Calculated properties

| Crystal | Symmetry | Method | Harmonic average of the effective mass of holes over crystal directions [mₑ] |
|---|---|---|---|
| Li2TaSbO6 | R-3 | DFT (PBE) | 2.211 |